First-principles data

When triclinic Cu$_2$CdSiSeSTe$_2$ (#1) is calculated with rev-vdW-DF2 (remark: doubtful: it includes the strain energy of another functional's geometry), the formation energy referenced to the C2 phases of Cu$_2$CdSiS$_2$Te$_2$ and Cu$_2$CdSiSe$_2$Te$_2$ is 0.329 meV atom⁻¹.